DFT results

Formula	System	Method	Remark	Distance covered in the barrier-crossing hop [Å]	Maximum displacement of any glass atom between the initial and final states of the hop [Å]	Single-jump Ea from the less stable side (coarser settings) [eV]	Barrier height of that single hop above the lower of its two minima, at coarser numerical settings [eV]
amorphous SiC:H dielectric whose H atomic fraction is 42% (represented by Si40C44H60)	one H2 molecule, in the limiting constriction of one cell, whose centre lies 1.23 Å from the nearest atom of the undistorted network, shortest contact 1.76 Å for H···H	r2SCAN+rVV10	the glass is a bond-switching model	6.9	0.1	0.44	0.47